Relaxed structures from a DFT study of interstitial H near the interface of amorphous Al2O3 on amorphous Si3N4

They can include metastable forms and reference structures, such as a clean host or a free molecule. Learned potentials proposed many of the starting structures, and made any amorphous part.

A periodic cell (Al52HN72O78Si54, charge +1), relaxed in r2SCAN:
257
Lattice="11 0 0 0 11 0 0 0 22.616" pbc="T T T"
Si 5.826 1.128 0.222
N 6.603 2.668 0.214
O 0.097 4.735 0.215
Si 0.863 6.195 0.151
N 4.513 4.832 0.263
N 10.725 1.919 0.411
N 0.113 10.225 0.436
O 10.988 7.518 0.489
Si 10.114 8.887 0.704
N 2.274 3.217 0.777
Si 5.982 4.182 0.759
Al 1.992 9.882 0.751
Al 8.791 2.357 0.955
O 8.59 0.551 1.083
Si 3.166 1.738 1.069
N 2.187 6.03 1.178
N 1.967 0.604 1.31
Si 3.135 4.609 1.278
Si 3.297 7.309 1.42
N 6.881 9.117 1.394
Si 0.302 0.649 1.515
N 8.763 6.029 1.652
N 6.06 0.56 1.8
N 2.476 8.675 2.023
Si 7.494 10.692 1.985
N 6.419 4.647 2.336
N 9.482 8.99 2.252
N 4.685 6.983 2.394
N 4.039 1.872 2.539
Si 5.848 8.328 2.545
Si 8.654 7.476 2.619
N 8.83 3.154 2.67
Si 8.137 4.732 2.657
Si 4.882 0.39 3.048
N 3.662 4.479 2.968
N 10.921 0.311 3.146
N 4.823 9.569 3.145
Si 5.087 5.442 3.171
N 7.094 7.462 3.354
Si 3.175 9.28 3.469
Si 9.694 10.123 3.588
N 8.089 10.78 3.63
Si 3.367 2.931 3.715
N 2.845 10.947 3.897
N 1.684 2.497 3.97
N 9.525 7.208 4.021
Si 1.326 0.832 4.067
N 0.378 4.923 4.114
Si 8.862 3.099 4.428
N 8.423 4.972 4.438
N 5.612 0.724 4.542
Si 10.165 5.814 4.68
Si 7.219 6.419 4.721
N 5.681 5.631 4.79
Si 7.216 0.438 4.968
Si 0.713 3.565 4.971
N 2.728 8.79 5.12
N 10.035 9.499 5.164
N 7.68 2.196 5.281
N 4.029 2.799 5.343
N 10.238 2.789 5.486
Si 9.345 7.958 5.56
Si 2.722 10.492 5.597
N 1.165 0.235 5.695
Si 4.899 1.398 5.896
N 7.644 7.471 5.993
N 10.254 6.67 6.211
N 7.206 10.314 6.34
Si 5.185 5.532 6.419
Si 10.875 10.408 6.367
N 1.499 3.721 6.511
Si 2.931 7.829 6.488
N 3.821 0.284 6.614
Si 3.171 3.445 6.69
N 4.62 7.245 6.709
Si 7.185 2.919 6.793
N 9.739 0.504 7.05
N 3.773 4.964 7.061
Si 7.191 8.671 7.08
N 6.055 1.658 7.183
Si 10.041 2.166 7.165
N 6.278 4.394 7.25
N 1.824 6.74 7.271
Si 0.139 6.5 7.589
N 0.436 9.406 7.64
Si 8.357 10.702 7.551
N 8.768 9.012 7.708
N 8.63 2.898 7.808
N 3.183 8.983 7.84
N 3.498 2.528 8.123
Si 0.889 3.908 8.135
Si 3.526 0.834 8.21
Si 4.555 8 8.231
Si 2.923 5.837 8.264
N 0.26 2.368 8.474
N 10.704 5.052 8.479
N 6.176 8.438 8.558
Si 10.145 8.86 8.645
Si 1.822 9.647 8.637
N 2.052 0.314 8.823
Si 6.273 1.143 8.825
Si 6.043 4.089 9.025
N 10.593 7.34 9
N 7.621 0.077 9.06
N 2.15 4.587 9.087
N 4.776 0.493 9.361
N 3.821 6.892 9.4
Si 8.308 3.266 9.467
N 6.714 2.582 9.577
Si 3.277 3.424 9.599
N 7.516 4.851 9.557
Si 1.192 1.53 9.685
N 4.676 4.322 10.007
Si 10.622 5.991 9.96
N 9.933 9.808 9.996
Si 6.205 8.469 10.29
N 1.608 9.147 10.276
Si 8.405 10.367 10.443
N 2.361 2.433 10.634
Al 3.078 8.136 10.701
N 9.378 3.097 10.808
O 6.297 6.779 10.849
Si 7.631 5.751 10.899
N 4.719 9.127 10.878
Si 4.609 10.873 10.925
N 0.298 0.848 11.001
O 9.271 5.967 11.025
Si 0.316 10.06 10.977
Al 4.557 5.82 11.051
O 0.765 5.928 11.073
N 7.5 9.063 11.198
Si 9.871 1.645 11.596
N 8.682 0.471 11.681
O 3.295 0.092 11.969
O 3.446 6.943 11.97
N 5.71 0.475 12.088
Al 9.296 4.26 12.247
Al 2.658 1.758 12.32
O 7.616 5.006 12.435
O 0.028 9.597 12.459
O 4.955 5.176 12.798
Al 0.985 5.806 12.778
Al 7.371 0.328 12.879
Al 7.299 8.485 12.978
O 4 2.788 13.052
O 9.923 2.352 13.2
O 10.571 4.778 13.281
Al 4.698 10.286 13.332
Al 5.39 1.813 13.37
O 1.977 4.417 13.352
Al 4.292 7.308 13.505
O 6.151 7.268 13.493
O 1.476 1.691 13.744
O 1.205 7.202 13.712
Al 9.952 9.744 13.732
Al 6.47 5.503 13.814
O 8.887 8.283 13.801
O 7.107 1.8 13.916
Al 0.565 3.34 13.889
Al 3.675 4.397 13.92
O 6.622 9.885 13.879
O 3.957 8.916 14.014
O 8.761 10.926 14.257
O 4.498 0.652 14.433
Al 8.825 1.739 14.813
O 3.815 6.169 14.776
O 0.305 9.864 14.93
Al 0.877 8.184 15.015
Al 1.021 0.545 15.066
O 7.854 5.972 15.077
O 5.947 4.275 15.153
Al 8.811 7.42 15.387
O 8.749 3.417 15.52
Al 7.469 10.285 15.536
O 10.516 1.25 15.72
O 0.532 3.562 15.676
O 3.386 3.661 15.652
O 10.525 7.385 15.951
Al 4.277 0.311 16.113
O 2.393 0.125 16.155
Al 7.466 4.564 16.168
Al 3.087 6.721 16.238
O 2.187 8.255 16.209
O 8.097 8.782 16.315
O 8.155 0.86 16.429
O 5.999 10.692 16.427
Al 4.94 3.455 16.508
O 1.743 5.661 16.592
Al 10.068 3.568 16.673
Al 1.958 3.906 16.666
O 4.841 1.741 16.949
H 4.459 9.079 17.034
Al 0.16 6.282 17.189
Al 2.234 9.695 17.239
Al 6.619 1.318 17.295
O 6.791 3.178 17.347
Al 9.915 0.799 17.354
O 9.778 5.183 17.36
O 4.044 9.829 17.495
O 6.813 5.656 17.557
O 4.174 6.855 17.625
O 9.594 2.472 17.991
O 9.601 10.169 18.035
O 4.537 4.174 18.092
Al 5.879 6.946 18.237
Al 8.245 8.949 18.186
O 0.502 0.786 18.337
O 1.485 3.41 18.295
O 6.355 8.603 18.266
O 1.375 9.283 18.646
Al 6.305 4.316 18.747
Al 5.521 10.1 18.739
O 6.721 0.408 18.846
O 0.825 6.444 18.799
O 8.961 7.427 18.792
Al 3.668 6.201 19.27
Al 10.985 10.288 19.299
Al 1.46 1.914 19.407
Al 9.169 5.752 19.357
Al 9.219 3.139 19.557
O 7.909 4.445 19.597
O 3.251 1.775 19.674
Al 4.005 3.358 19.653
O 10.341 4.474 19.775
O 5.382 6.136 19.817
Al 1.094 4.809 19.926
Al 1.271 7.799 19.888
O 2.937 4.785 19.974
O 3.095 7.699 19.983
O 8.003 9.452 20.016
O 4.46 10.172 20.112
O 5.691 3.399 20.182
Al 7.918 0.284 20.322
O 9.793 0.255 20.445
O 8.113 2.072 20.383
O 10.847 8.767 20.391
Al 9.19 8.175 20.586
O 1.383 0.517 20.691
O 1.032 3.13 20.908
Al 3.289 0.353 20.967
O 9.062 6.447 21.066
Al 7.209 3.4 21.224
O 1.134 6.317 21.157
Al 4.082 8.691 21.17
O 5.898 8.109 21.425
Al 10.925 0.515 21.71
O 6.732 0.038 21.776
Al 5.319 6.327 21.858
O 2.856 9.756 21.873
O 6.828 5.257 22.203
Al 7.03 9.226 22.209
O 8.784 3.728 22.263
O 8.845 8.793 22.257
N 4.18 1.202 22.389
Al 8.71 5.481 22.515
O 3.924 7.448 22.496
Si 0.778 3.248 22.571

A periodic cell (Al52HN72O78Si54, charge -1), relaxed in r2SCAN:
257
Lattice="11 0 0 0 11 0 0 0 22.616" pbc="T T T"
Si 5.851 1.137 0.233
N 6.621 2.68 0.218
O 0.119 4.739 0.231
Si 0.886 6.197 0.151
N 4.529 4.839 0.27
N 10.745 1.924 0.415
N 0.134 10.231 0.446
O 0.023 7.52 0.517
Si 10.146 8.887 0.722
N 2.292 3.221 0.784
Si 5.999 4.191 0.76
Al 2.012 9.893 0.751
Al 8.81 2.365 0.959
O 8.621 0.562 1.107
Si 3.181 1.741 1.074
N 2.205 6.031 1.187
N 1.981 0.611 1.328
Si 3.152 4.613 1.283
Si 3.308 7.318 1.417
N 6.897 9.135 1.38
Si 0.315 0.654 1.519
N 8.773 6.04 1.663
N 6.088 0.586 1.819
N 2.485 8.682 2.028
Si 7.511 10.699 1.987
N 6.428 4.658 2.341
N 9.5 8.998 2.264
N 4.694 6.993 2.395
Si 5.858 8.344 2.526
N 4.049 1.878 2.55
Si 8.657 7.492 2.622
N 8.831 3.159 2.678
Si 8.145 4.74 2.661
N 3.673 4.482 2.976
Si 4.901 0.403 3.051
N 4.829 9.585 3.127
N 10.928 0.32 3.15
Si 5.093 5.452 3.176
N 7.094 7.478 3.348
Si 3.184 9.296 3.471
Si 9.703 10.133 3.595
N 8.094 10.782 3.639
Si 3.369 2.933 3.723
N 2.847 10.957 3.91
N 1.68 2.507 3.966
N 9.513 7.219 4.03
Si 1.332 0.84 4.071
N 0.364 4.927 4.107
Si 8.847 3.104 4.436
N 8.42 4.978 4.439
N 5.607 0.716 4.559
Si 10.16 5.826 4.681
Si 7.222 6.428 4.713
N 5.685 5.641 4.795
Si 7.213 0.432 4.979
Si 0.701 3.57 4.968
N 2.742 8.801 5.117
N 10.048 9.506 5.164
N 7.665 2.198 5.29
N 4.016 2.781 5.35
N 10.223 2.795 5.485
Si 9.342 7.973 5.577
Si 2.72 10.497 5.613
N 1.163 0.25 5.698
Si 4.889 1.385 5.916
N 7.645 7.466 5.985
N 10.257 6.68 6.204
N 7.198 10.301 6.339
Si 5.185 5.543 6.428
Si 10.872 10.425 6.372
N 1.482 3.725 6.503
Si 2.949 7.839 6.487
N 3.815 0.278 6.642
Si 3.153 3.438 6.691
N 4.624 7.255 6.728
Si 7.165 2.907 6.811
N 9.716 0.509 7.042
N 3.765 4.958 7.031
Si 7.184 8.65 7.081
N 6.043 1.64 7.201
Si 10.018 2.171 7.166
N 1.831 6.738 7.223
N 6.265 4.382 7.262
Si 0.158 6.502 7.572
N 0.433 9.439 7.645
Si 8.347 10.687 7.551
N 8.785 8.996 7.669
N 8.61 2.892 7.819
N 3.17 8.987 7.837
N 3.47 2.522 8.122
Si 0.854 3.923 8.127
Si 2.92 5.842 8.23
Si 3.526 0.829 8.254
Si 4.543 8.021 8.274
N 0.234 2.376 8.456
N 10.662 5.063 8.457
N 6.205 8.392 8.541
Si 10.148 8.857 8.634
Si 1.818 9.65 8.653
N 2.032 0.322 8.832
Si 6.243 1.107 8.854
Si 6.024 4.052 9.04
N 2.126 4.607 9.048
N 10.666 7.359 8.967
N 7.6 0.036 9.058
N 4.757 0.5 9.425
N 3.805 6.863 9.373
Si 8.283 3.256 9.482
N 6.704 2.548 9.587
Si 3.221 3.429 9.585
N 7.484 4.82 9.587
Si 1.151 1.537 9.679
Si 10.55 6.024 9.943
N 4.647 4.27 9.999
N 9.884 9.759 10.007
Si 6.174 8.439 10.277
N 1.577 9.13 10.277
Si 8.356 10.322 10.456
N 2.249 2.507 10.62
N 4.653 9.079 10.665
N 9.337 3.086 10.825
O 6.262 6.745 10.846
Al 3.044 8.123 10.773
Si 7.637 5.754 10.907
O 9.183 6.215 10.914
N 0.224 0.831 10.956
Al 4.525 5.793 10.968
Si 0.285 10.043 10.967
Si 4.529 10.8 11.009
O 0.676 5.882 11.058
N 7.434 9.049 11.23
Si 9.808 1.602 11.566
N 8.611 0.442 11.684
O 3.137 0.183 11.782
O 3.309 6.745 11.881
N 5.624 0.325 12.204
Al 2.624 1.786 12.272
Al 9.219 4.017 12.431
O 7.654 4.992 12.45
O 10.984 9.614 12.451
O 4.956 5.217 12.806
Al 0.953 5.813 12.75
Al 7.314 0.295 12.915
O 3.985 2.805 13.001
Al 7.279 8.473 13.011
O 9.795 2.336 13.188
O 10.559 4.724 13.265
O 3.814 8.83 13.267
Al 5.314 1.746 13.372
O 1.981 4.458 13.364
Al 4.265 7.184 13.357
O 6.142 7.256 13.505
O 1.42 1.726 13.703
O 1.104 7.206 13.704
Al 9.926 9.736 13.738
Al 6.487 5.51 13.831
O 8.871 8.277 13.819
Al 4.754 10.131 13.824
O 7.068 1.8 13.899
Al 0.624 3.379 13.916
Al 3.679 4.401 13.916
O 6.627 9.831 14.02
O 8.736 10.922 14.271
O 4.471 0.74 14.526
Al 8.788 1.734 14.825
O 3.799 6.212 14.759
O 0.262 9.871 14.914
Al 0.886 8.213 15.021
Al 1.003 0.549 15.051
O 7.87 5.982 15.091
O 5.955 4.3 15.165
Al 8.831 7.426 15.414
H 4.387 9.589 15.411
O 8.747 3.445 15.492
O 3.397 3.68 15.64
Al 7.502 10.278 15.632
O 10.507 1.282 15.71
O 0.554 3.595 15.694
O 10.542 7.398 15.97
O 2.313 0.144 16.13
Al 4.301 0.159 16.203
Al 7.462 4.585 16.189
Al 3.117 6.785 16.237
O 2.209 8.298 16.191
O 8.178 0.908 16.439
O 8.131 8.765 16.367
Al 4.949 3.426 16.494
Al 10.067 3.589 16.65
O 1.779 5.69 16.602
O 6.104 10.688 16.606
Al 1.991 3.933 16.683
O 4.898 1.735 16.917
Al 0.193 6.298 17.191
Al 6.633 1.333 17.343
Al 2.343 9.743 17.274
Al 9.921 0.827 17.356
O 6.835 3.213 17.372
O 9.799 5.202 17.362
O 6.817 5.699 17.57
O 4.167 6.837 17.648
O 3.941 10.206 17.737
O 9.606 2.508 17.977
O 4.554 4.16 18.082
O 9.555 10.211 18.07
Al 5.859 6.995 18.228
Al 8.212 8.963 18.245
O 1.521 3.424 18.313
O 6.372 8.625 18.341
O 0.482 0.814 18.373
O 1.326 9.26 18.593
Al 5.446 10.15 18.647
Al 6.313 4.354 18.749
O 0.839 6.442 18.811
O 8.989 7.454 18.833
O 6.734 0.44 18.913
Al 3.671 6.224 19.284
Al 10.978 10.288 19.283
Al 1.493 1.91 19.416
Al 9.194 5.772 19.367
Al 9.231 3.161 19.541
Al 4.029 3.369 19.642
O 7.925 4.474 19.608
O 3.28 1.794 19.705
O 10.36 4.484 19.781
O 5.385 6.146 19.825
Al 1.116 4.813 19.922
Al 1.288 7.833 19.86
O 2.96 4.797 19.983
O 3.105 7.728 19.992
O 8.016 9.45 20.109
O 5.712 3.427 20.19
O 4.585 10.175 20.219
Al 7.92 0.303 20.328
O 8.154 2.098 20.403
O 10.875 8.785 20.42
O 9.805 0.255 20.467
Al 9.226 8.179 20.615
O 1.423 0.526 20.706
O 1.05 3.141 20.917
Al 3.351 0.345 20.961
O 9.098 6.449 21.088
Al 7.231 3.418 21.225
O 1.153 6.32 21.162
Al 4.123 8.707 21.179
O 5.934 8.075 21.47
Al 10.958 0.513 21.706
O 6.773 0.067 21.814
Al 5.338 6.332 21.85
O 2.874 9.759 21.882
O 6.845 5.261 22.21
Al 7.071 9.236 22.171
O 8.802 3.743 22.292
O 8.879 8.769 22.294
N 4.203 1.203 22.411
Al 8.724 5.493 22.527
O 3.928 7.452 22.496
Si 0.797 3.253 22.573

A periodic cell (Al52HN72O78Si54, charge -1), relaxed in r2SCAN:
257
Lattice="11 0 0 0 11 0 0 0 22.616" pbc="T T T"
Si 0.921 6.176 0.044
Si 5.87 1.165 0.219
N 6.687 2.687 0.221
O 0.157 4.719 0.177
N 4.585 4.832 0.288
N 10.755 1.902 0.421
O 0.079 7.513 0.442
N 0.145 10.215 0.434
Si 10.165 8.856 0.679
Al 2.017 9.868 0.747
N 2.307 3.208 0.785
Si 6.06 4.205 0.75
Al 8.824 2.353 0.956
O 8.634 0.546 1.095
Si 3.192 1.732 1.067
N 2.223 6.012 1.116
Si 3.182 4.602 1.248
N 1.997 0.592 1.321
N 6.891 9.144 1.334
Si 3.32 7.299 1.388
Si 0.327 0.632 1.503
N 8.822 6.026 1.666
N 6.102 0.599 1.805
N 2.491 8.655 2.023
Si 7.512 10.69 1.954
N 9.541 8.963 2.243
N 6.467 4.659 2.344
N 4.705 6.993 2.381
N 4.054 1.871 2.549
Si 5.868 8.347 2.487
Si 8.68 7.479 2.609
N 8.864 3.149 2.683
Si 8.181 4.732 2.659
Si 4.919 0.404 3.03
N 3.688 4.486 2.96
N 10.937 0.309 3.14
N 4.841 9.588 3.111
Si 5.114 5.451 3.15
N 7.107 7.488 3.321
Si 3.196 9.287 3.449
Si 9.714 10.114 3.568
N 8.101 10.758 3.616
Si 3.38 2.943 3.707
N 2.845 10.946 3.893
N 1.692 2.51 3.972
Si 1.338 0.839 4.052
N 0.389 4.947 4.143
N 9.488 7.209 4.051
Si 8.872 3.1 4.434
N 8.444 4.968 4.448
N 5.622 0.72 4.543
Si 10.16 5.823 4.699
Si 7.241 6.444 4.691
N 5.704 5.646 4.779
Si 7.23 0.428 4.951
Si 0.721 3.574 4.978
N 2.752 8.798 5.11
N 10.048 9.506 5.156
N 7.692 2.189 5.287
N 4.034 2.799 5.344
N 10.246 2.798 5.497
Si 9.337 7.979 5.585
Si 2.725 10.498 5.586
N 1.172 0.254 5.689
Si 4.904 1.396 5.891
N 7.632 7.478 5.987
N 10.254 6.69 6.223
N 7.208 10.312 6.331
Si 5.205 5.538 6.408
Si 10.883 10.427 6.352
N 1.504 3.727 6.52
Si 2.948 7.836 6.474
N 3.821 0.288 6.615
Si 3.176 3.449 6.691
N 4.632 7.252 6.707
Si 7.186 2.915 6.801
N 9.738 0.512 7.044
N 3.791 4.966 7.052
Si 7.18 8.67 7.076
N 6.051 1.656 7.183
Si 10.039 2.175 7.171
N 1.845 6.734 7.236
N 6.287 4.394 7.258
Si 8.36 10.698 7.537
Si 0.167 6.508 7.581
N 0.443 9.436 7.628
N 8.78 9.001 7.674
N 8.627 2.895 7.823
N 3.183 8.987 7.835
N 3.497 2.535 8.128
Si 0.876 3.928 8.141
Si 3.528 0.842 8.213
Si 2.936 5.842 8.248
Si 4.553 8.005 8.233
N 0.254 2.382 8.478
N 10.689 5.073 8.477
N 6.179 8.435 8.556
Si 10.156 8.864 8.62
Si 1.824 9.657 8.634
N 2.051 0.326 8.825
Si 6.263 1.133 8.824
N 7.61 0.06 9.04
Si 6.04 4.085 9.039
N 10.685 7.374 8.978
N 2.149 4.604 9.076
N 4.768 0.495 9.372
N 3.82 6.891 9.389
Si 8.295 3.27 9.485
N 6.706 2.569 9.577
Si 3.264 3.435 9.601
N 7.504 4.84 9.589
Si 1.183 1.538 9.686
N 4.668 4.317 10.017
Si 10.575 6.04 9.959
N 9.905 9.795 9.975
Si 6.177 8.458 10.291
N 1.599 9.155 10.271
Si 8.374 10.346 10.431
N 2.333 2.458 10.636
Al 3.064 8.125 10.702
N 9.348 3.105 10.832
N 4.686 9.125 10.84
Si 7.665 5.767 10.915
O 9.207 6.236 10.924
O 6.288 6.768 10.858
Si 4.569 10.871 10.944
N 0.263 0.84 10.974
Si 0.289 10.049 10.959
Al 4.571 5.808 11.075
O 0.71 5.905 11.073
N 7.451 9.081 11.2
Si 9.832 1.619 11.563
N 8.633 0.463 11.657
O 3.237 0.124 11.937
O 3.431 6.916 11.954
N 5.65 0.478 12.121
Al 2.645 1.786 12.323
O 10.958 9.589 12.426
Al 9.207 4.005 12.467
O 7.658 5.006 12.452
O 4.956 5.174 12.824
Al 0.931 5.82 12.775
Al 7.327 0.336 12.876
Al 7.239 8.501 12.976
O 3.961 2.806 13.107
O 9.805 2.328 13.181
O 10.556 4.724 13.284
Al 5.333 1.807 13.444
O 1.984 4.477 13.377
Al 4.691 10.298 13.401
Al 4.245 7.308 13.506
O 6.106 7.278 13.49
O 1.417 1.731 13.706
O 1.15 7.24 13.667
Al 9.9 9.742 13.716
Al 6.469 5.522 13.845
O 8.817 8.307 13.776
O 7.067 1.813 13.902
Al 0.641 3.391 13.937
O 3.864 8.921 13.903
O 6.564 9.891 13.894
Al 3.676 4.447 13.986
O 8.703 10.927 14.239
O 4.455 0.644 14.493
Al 8.768 1.719 14.826
O 3.755 6.213 14.796
O 0.254 9.893 14.877
Al 0.971 0.561 15.045
Al 0.88 8.232 14.99
O 7.835 6.009 15.06
O 5.945 4.327 15.185
O 8.71 3.429 15.421
Al 8.748 7.475 15.374
Al 7.419 10.299 15.569
O 10.468 1.269 15.698
O 0.57 3.551 15.716
O 3.386 3.774 15.725
O 10.466 7.438 15.838
O 2.311 0.166 16.095
Al 4.227 0.336 16.22
Al 7.498 4.641 16.227
O 2.18 8.313 16.183
Al 3.053 6.774 16.297
O 8.048 8.805 16.332
O 8.134 0.891 16.421
O 5.988 10.743 16.455
Al 4.958 3.558 16.585
Al 10.026 3.55 16.578
O 1.627 5.734 16.592
Al 1.961 3.979 16.748
O 4.876 1.836 16.892
Al 0.01 6.323 17.078
O 9.653 5.17 17.184
Al 6.608 1.374 17.309
Al 2.306 9.748 17.262
Al 9.898 0.803 17.36
O 6.829 3.254 17.39
O 6.747 5.721 17.55
O 3.935 10.203 17.616
O 4.139 6.8 17.656
O 9.602 2.494 17.923
O 9.506 10.193 18.075
O 4.535 4.178 18.211
O 0.481 0.774 18.345
Al 5.8 7.004 18.271
O 6.282 8.664 18.299
Al 8.11 8.981 18.257
O 1.633 3.352 18.361
O 1.326 9.26 18.587
Al 5.385 10.16 18.634
O 0.073 6.779 18.723
O 6.695 0.441 18.85
Al 6.369 4.431 18.818
H 2.041 5.754 18.774
O 8.655 7.449 18.927
Al 3.573 6.017 19.309
Al 10.959 10.255 19.286
Al 1.541 1.82 19.411
Al 9.466 5.884 19.359
Al 9.278 3.222 19.474
O 8.037 4.548 19.601
O 3.337 1.691 19.695
O 10.52 4.443 19.655
Al 4.141 3.255 19.773
O 5.372 6.101 19.838
Al 1.197 7.75 19.763
Al 1.33 4.621 19.931
O 3.061 7.651 19.97
O 5.842 3.381 20.202
O 7.947 9.507 20.151
O 4.534 10.135 20.174
Al 7.92 0.344 20.303
O 8.224 2.124 20.348
O 3.144 4.573 20.36
O 10.839 8.793 20.415
O 9.808 0.249 20.455
Al 9.173 8.184 20.598
O 1.435 0.457 20.688
O 1.057 3.018 20.926
Al 3.359 0.3 20.98
O 1.152 6.247 21.035
O 9.261 6.447 21.112
Al 4.077 8.642 21.121
Al 7.337 3.429 21.226
O 5.929 8.067 21.425
Al 10.965 0.498 21.687
O 6.764 0.113 21.787
Al 5.357 6.312 21.803
O 2.918 9.74 21.91
Al 7.059 9.257 22.099
O 6.902 5.273 22.206
O 8.859 3.742 22.3
O 8.87 8.748 22.29
N 4.22 1.225 22.397
Al 8.795 5.497 22.514
O 3.949 7.428 22.477
Si 0.814 3.218 22.569
